[HSE06] Mg2Pt3Ga2 (No. 166): DOS within ~0.4 eV of E_F = 0.197 states/eV per atom
[r2SCAN+SOC] MgHf4S8 (No. 12): DOS within ~0.4 eV of E_F = 0.340 states/eV per atom
[PBEsol] TiN: DOS within ~0.4 eV of E_F = 0.397 states/eV per atom
[vdW-DF2] Si3C4 (No. 44), B incorporated on the C sublattice (BC) (site 6 of 8), 12.5% B doping: DOS within ~0.4 eV of E_F = 0.052 states/eV per atom
[PBEsol] MgTiCu4In2 (No. 123): DOS within ~0.4 eV of E_F = 0.356 states/eV per atom
[HSE06] hexagonal Ta2N (No. 162), Br incorporated on the N sublattice (BrN) (site 1 of 2), on 1 of 9 sublattice sites: DOS within ~0.4 eV of E_F = 0.400 states/eV per atom
[BEEF-vdW] Ni12Zn3Ge (No. 229): DOS within ~0.4 eV of E_F = 1.051 states/eV per atom, spin polarization ratio near the Fermi energy = -35.74 %, largest local magnetic moment (spin contribution) = 0.361 Bohr magnetons
[HSE06+D3(BJ)] W3VS7Se (No. 156), neutral vacancy on the W sublattice (v_W) (site 3 of 3), periodic cell with 36 atoms: DOS within ~0.4 eV of E_F = 0.158 states/eV per atom, spin polarization ratio near the Fermi energy = 3.79 %, total spin moment per cell = 3.926 Bohr magnetons, largest local magnetic moment (spin contribution) = 1.104 Bohr magnetons
[vdW-DF-cx] Ti2RhPtCu2Al2 (No. 115), neutral vacancy on the Cu sublattice (VCu) (site 1 of 2), periodic cell with 32 atoms: DOS within ~0.4 eV of E_F = 0.597 states/eV per atom
[r²SCAN] Rh6Zn5B (No. 71): DOS within ~0.4 eV of E_F = 0.611 states/eV per atom
[rev-vdW-DF2] Cr3Si (Pm-3n), In substituting for Cr, 1 in 24: DOS within ~0.4 eV of E_F = 0.764 states/eV per atom
[r²SCAN] Cu3Zn (No. 12), neutral vacancy on the Cu sublattice (VCu) (site 3 of 3), periodic cell with 32 atoms: DOS within ~0.4 eV of E_F = 0.266 states/eV per atom
[PBEsol] Sn3SiGe4 (No. 38), neutral Si-on-Ge antisite (SiGe) (site 2 of 3), periodic cell with 32 atoms: DOS within ~0.4 eV of E_F = 0.111 states/eV per atom
[LDA] TaWSi (Pnma): DOS within ~0.4 eV of E_F = 0.606 states/eV per atom
[r²SCAN] Mg2VRh5B2 (P4/mbm), Ti substituting for V, 1 in 4: DOS within ~0.4 eV of E_F = 0.309 states/eV per atom, spin polarization ratio near the Fermi energy = 16.88 %, largest local magnetic moment (spin contribution) = 0.765 Bohr magnetons
[optPBE-vdW] Hf2AgPdCu2 (No. 139): DOS within ~0.4 eV of E_F = 0.420 states/eV per atom, mixing energy relative to HfPdCu and HfAgCu in the P4/mmm structure = -17.80 meV atom⁻¹
[PBEsol] Sr6PdZn (No. 163), Ni incorporated on the Pd sublattice (NiPd), on 1 of 4 sublattice sites: DOS within ~0.4 eV of E_F = 0.921 states/eV per atom
[r²SCAN] Ti2Pt2Se7Te (No. 6), Ga incorporated on the Pt sublattice (GaPt) (next to 5 Se and 1 Te), on 1 of 4 sublattice sites: DOS within ~0.4 eV of E_F = 0.413 states/eV per atom
[MS1] Ti2TaNbC4 (No. 139), P incorporated on the C sublattice (PC) (next to 2 Nb, 2 Ta and 2 Ti), on 1 of 16 sublattice sites: DOS within ~0.4 eV of E_F = 0.277 states/eV per atom
[PBEsol] InGaS2 (No. 140), Hg incorporated on the Ga sublattice (HgGa), on 1 of 8 sublattice sites: DOS within ~0.4 eV of E_F = 0.189 states/eV per atom
[BEEF-vdW] Sc3Au2CuZn3 (P31m), neutral Sc-on-Au antisite, 27-atom cell: DOS within ~0.4 eV of E_F = 0.730 states/eV per atom
[optPBE-vdW] rock-salt ScS (Fm-3m), Hf substituting for Sc, 1 in 16: DOS within ~0.4 eV of E_F = 0.587 states/eV per atom
[HSE06] YAu (No. 11): DOS within ~0.4 eV of E_F = 0.584 states/eV per atom
[HSE06] Ta2NbMo9 (No. 71): DOS within ~0.4 eV of E_F = 0.412 states/eV per atom, mixing energy relative to NbMo3 and TaMo3 in the Fm-3m structure = -0.139 meV atom⁻¹
[MS0] NiCo2S4 (No. 141): DOS within ~0.4 eV of E_F = 0.548 states/eV per atom
[rVV10] In4SSe2Te3 (Cm), Bi substituting for Te (site 1 of 3), 1 in 9: DOS within ~0.4 eV of E_F = 0.321 states/eV per atom
[optPBE-vdW] RhAl3 (No. 62): DOS within ~0.4 eV of E_F = 0.324 states/eV per atom
[r2SCAN+SOC] Pd3Al (No. 127): DOS within ~0.4 eV of E_F = 0.539 states/eV per atom
[rVV10] NbSnS2Se2 (No. 164), Sb incorporated on the Sn sublattice (SbSn), on 1 of 4 sublattice sites: DOS within ~0.4 eV of E_F = 0.408 states/eV per atom
[PBEsol] Ca2Pd3Sb (No. 194): DOS within ~0.4 eV of E_F = 0.483 states/eV per atom, Hill shear modulus = 41.61 GPa, Young's modulus (Voigt–Reuss–Hill average) = 109.4 GPa, elastic stiffness constant C11 = 162.2 GPa, elastic stiffness constant C12 = 59.11 GPa, elastic stiffness constant C13 = 65.67 GPa
[mBEEF] CrTi2MoN4 (P3m1), W substituting for Cr, 1 in 4: DOS within ~0.4 eV of E_F = 0.547 states/eV per atom
[BEEF-vdW] MgCu4Bi (No. 216), Sn incorporated on the Bi sublattice (SnBi), 25% Sn doping: DOS within ~0.4 eV of E_F = 0.311 states/eV per atom